DFT results

w-AlN, Ir_Al center, charge +1, spin 1/2, about C1 symmetry, nucleus: N with 3 Al at 1.89 to 1.92 Å and 1 Ir at 1.98 Å, 1.98 Å from the atom with the most spin; PBEsol on HSE06 geometries; a_iso(¹⁴N): 0.84 MHz; axial part b of the ¹⁴N hyperfine interaction (A∥ = a_iso + 2b): 4.59 MHz; ¹⁴N quadrupole coupling constant e²qQ/h: 3.34 MHz; Voronoi atomic spin population ρ: 0.089 electrons